Computed values

compound, symmetry, method, remark, ΔHf [eV per atom]
Zr5HfC3N3, Cm, LAK, doubtful: it includes the strain energy of another functional's geometry, -1.28